{"compound": "W", "space_group": "Im-3m", "system": "Mo substituting for W, 6.25% Mo", "method": "DFT-LDA", "average DOS within approximately ±0.4 eV of the Fermi level [states/eV per atom]": 0.498}
{"compound": "indium aluminum gallium selenide (In3AlGa2Se6)", "system": "two-dimensional crystal", "method": "HSE06 hybrid DFT", "theoretical band-gap energy [eV]": 2.7}